With LAK on r2SCAN geometries, we obtain for Si:Te (Fd-3m, 3.12 at.% substitutional, N_Te = 1.5×10²¹ cm⁻³) (periodic neutral impurities, r2SCAN lattice of the undoped host, spin-orbit coupling neglected) (remark: not checked against measurements) a computed band gap of the undoped host of 1.137 eV. Calculations on ZnO (P63mc) with Si on 2.78% of the Zn sites (1.2×10²¹ cm⁻³) (periodic array of neutral dopants, at the undoped r2SCAN lattice, no spin-orbit coupling) with DFT-r2SCAN (remark: not checked against measurements) yield a computed band gap of the undoped host of 1.232 eV. With LAK on r2SCAN geometries, we obtain for Si3Ge (P-4m2) with Sn on 1.56% of the Ge sites (1.9×10²⁰ cm⁻³) (ordered alloy, periodic array of neutral dopants, at the undoped r2SCAN lattice, no spin-orbit coupling) (remark: not checked against measurements) a computed band gap of the undoped host of 0.929 eV and a computed gap between the doped cell's filled and empty bands (at the sampled k-points) of 0.920 eV. Calculations on P-doped 3C-SiC (F-43m) with 6.25% of the Si sites substituted (3.0×10²¹ cm⁻³) (periodic neutral impurities, r2SCAN lattice of the undoped host, spin-orbit coupling neglected) with TASK on r2SCAN geometries (remark: not checked against measurements) yield a computed band gap of the undoped host of 1.990 eV. With DFT-r2SCAN, we obtain for β-Ga2O3 (space group C2/m) doped with 1.6×10²¹ cm⁻³ Nb (4.17% substitution on the Ga sublattice) (uncharged dopants in a regular array, each next to 6 oxygen atoms, r2SCAN lattice as before doping, mirror-only site symmetry, SOC ignored) (remark: not checked against measurements) a computed band gap of the undoped host of 2.964 eV. With TASK on r2SCAN geometries, we obtain for 0.463 at.% Ge-substituted Si (Fd-3m, impurity density 2.3×10²⁰ cm⁻³) (periodic neutral impurities, r2SCAN lattice of the undoped host, spin-orbit coupling neglected) (remark: not checked against measurements) a computed band gap of the undoped host of 1.024 eV. With DFT-r2SCAN, we obtain for 3C-SiC (F-43m) with Te on 6.25% of the C sites (3.0×10²¹ cm⁻³) (periodic array of neutral dopants, at the undoped r2SCAN lattice, no spin-orbit coupling) (remark: not checked against measurements) a computed band gap of the undoped host of 1.720 eV. Calculations on Ga-substituted 3C-SiC (F-43m, 0.926% of the Si sublattice, dopant concentration 4.5×10²⁰ cm⁻³) (periodic neutral impurities, r2SCAN lattice of the undoped host, spin-orbit coupling neglected) with TASK on r2SCAN geometries (remark: not checked against measurements) yield a computed band gap of the undoped host of 1.990 eV. Calculations on Ge-substituted 4H-SiC (P63mc, 6.25% of Si atoms replaced, dopant density 3.0×10²¹ cm⁻³) (dopants: neutral and periodic, site: hexagonal, neighbors: 4 C, lattice: undoped r2SCAN, site symmetry: 3m, SOC: off) with LAK on r2SCAN geometries (remark: not checked against measurements) yield a computed band gap of the undoped host of 3.008 eV. Calculations on the F-43m phase of InP with Si-for-P substitution at 6.25% of the P positions (doping level 1.2×10²¹ cm⁻³) (ordered neutral dopants, r2SCAN+rVV10 lattice parameters of the pristine host, spin-orbit coupling neglected) with TASK on r2SCAN geometries (remark: not checked against measurements) yield a computed band gap of the undoped host of 1.814 eV. Calculations on R3m InGaZnO4 with 11.1% of the Ga atoms replaced by Nb (1.4×10²¹ cm⁻³) (host crystal with unmixed Ga and Zn layers at its undoped r2SCAN lattice constants, regularly spaced neutral dopants on sites with mirror symmetry only, without spin-orbit effects) with HSE06 on r2SCAN geometries (remark: not checked against measurements) yield a computed band gap of the undoped host of 2.995 eV. Calculations on β-Ga2O3 (space group C2/m) doped with 1.6×10²¹ cm⁻³ Si (4.17% substitution on the Ga sublattice) (uncharged dopants in a regular array, each next to 4 oxygen atoms, r2SCAN lattice as before doping, mirror-only site symmetry, SOC ignored) with TASK on r2SCAN geometries (remark: not checked against measurements) yield a computed band gap of the undoped host of 4.058 eV. With HSE06 on r2SCAN geometries, we obtain for W-doped SnO2 (P42/mnm, 4.17% of Sn sites substituted, 1.1×10²¹ cm⁻³) (periodic neutral impurities, r2SCAN lattice of the undoped host, spin-orbit coupling neglected) (remark: not checked against measurements) a computed band gap of the undoped host of 2.828 eV. With HSE06 on r2SCAN geometries, we obtain for Ge (Fd-3m) with Pb on 3.12% of the Ge sites (1.4×10²¹ cm⁻³) (periodic array of neutral dopants, at the undoped r2SCAN lattice, no spin-orbit coupling, conduction band edge taken at L) (remark: not checked against measurements; the band edge that is followed isn't the host's outermost in this method) a computed band gap of the undoped host of 0.733 eV. With HSE06 on r2SCAN geometries, we obtain for In2O3 (Ia-3) with La on 6.25% of the In sites (1.9×10²¹ cm⁻³) (periodic array of neutral dopants, site beside 6 O, at the undoped r2SCAN lattice, site symmetry 2, no spin-orbit coupling) (remark: not checked against measurements) a computed band gap of the undoped host of 2.587 eV. Calculations on GaAs (F-43m) with O on 3.7% of the As sites (8.1×10²⁰ cm⁻³) (periodic array of neutral dopants, at the undoped r2SCAN lattice, no spin-orbit coupling) with HSE06 on r2SCAN geometries (remark: not checked against measurements) yield a computed band gap of the undoped host of 1.318 eV. Calculations on Ge (Fd-3m) with P on 0.781% of the Ge sites (3.4×10²⁰ cm⁻³) (periodic array of neutral dopants, at the undoped r2SCAN lattice, no spin-orbit coupling, conduction band edge taken at L) with HSE06 on r2SCAN geometries (remark: not checked against measurements; the band edge that is followed isn't the host's outermost in this method) yield a computed band gap of the undoped host of 0.736 eV. With DFT-r2SCAN, we obtain for N-substituted 3C-SiC (F-43m, 0.926% of the Si sublattice, dopant concentration 4.5×10²⁰ cm⁻³) (neutral dopants in a periodic supercell, lattice constants fixed at the undoped r2SCAN values, 3m site symmetry, without SOC) (remark: not checked against measurements) a computed band gap of the undoped host of 1.720 eV. With LAK on r2SCAN geometries, we obtain for H-doped SnO2 (P42/mnm, 3.12% of O sites substituted, 1.7×10²¹ cm⁻³) (periodic neutral impurities, r2SCAN lattice of the undoped host, spin-orbit coupling neglected) (remark: not checked against measurements) a computed band gap of the undoped host of 2.191 eV. Calculations on the F-43m phase of InAs with Si-for-In substitution at 6.25% of the In positions (doping level 1.1×10²¹ cm⁻³) (ordered neutral dopants, r2SCAN+rVV10 lattice parameters of the pristine host, spin-orbit coupling neglected) with LAK on r2SCAN geometries (remark: not checked against measurements) yield a computed band gap of the undoped host of 0.589 eV. With DFT-r2SCAN, we obtain for Si3Ge (P-4m2) with B on 2.08% of the Ge sites (2.5×10²⁰ cm⁻³) (ordered alloy, periodic array of neutral dopants, at the undoped r2SCAN lattice, no spin-orbit coupling) (remark: not checked against measurements) a computed band gap of the undoped host of 0.553 eV. Calculations on GaAs (F-43m) with Si on 6.25% of the As sites (1.4×10²¹ cm⁻³) (periodic array of neutral dopants, at the undoped r2SCAN lattice, no spin-orbit coupling) with DFT-r2SCAN (remark: not checked against measurements) yield a computed band gap of the undoped host of 0.925 eV. Calculations on SnO2 (P42/mnm) with Ce on 2.08% of the Sn sites (5.7×10²⁰ cm⁻³) (periodic array of neutral dopants, at the undoped r2SCAN lattice, no spin-orbit coupling) with TASK on r2SCAN geometries (remark: not checked against measurements) yield a computed band gap of the undoped host of 2.654 eV. Calculations on 1.85 at.% Al-substituted Ge (Fd-3m, impurity density 8.1×10²⁰ cm⁻³) (periodically repeated neutral dopants, lattice constants fixed at the undoped r2SCAN values, no SOC, L-point conduction band edge) with LAK on r2SCAN geometries (remark: not checked against measurements) yield a computed band gap of the undoped host of 0.754 eV.